DFT results

NiMnTe (F-43m) | DFT-r2SCAN | theoretical Eg (insulating spin channel) 0.71 eV